Simulation summary

Q: What does r²SCAN ΔSCF give for a Ga atom (with a share of the trapped electrons; neighbours O at 1.84, 1.96 and 1.99 Å; nearest metal Ga at 2.46 Å; 3.64 Å from the defect) at interstitial H (charge -1; as a hydroxyl; nearest metals Zn at 2.6 Å, In at 2.6 Å, In at 2.7 Å, Ga at 3.0 Å and In at 3.4 Å) in InGaZnO₄ quenched into the amorphous state at 270 K ps⁻¹ (remark: not checked against measurements; a learned potential made the glass; metals trap two of the electrons, and in HSE06 such forms are almost never as stable as charge +1; without the cell's charged background, about 0.2 eV higher per unit of positive charge)?
A: The Ga 2p binding energy relative to the average for gallium in the defect-free film is 0.07 eV.